Calculated properties

We ran PBE+D3 on a neutral O-site vacancy (site 9 of 10) in kyanite (Al₂SiO₅) (32-atom supercell, elemental reference states) (remark: doubtful: it includes the strain energy of another functional's geometry) and found that its E_form is 6.13 eV.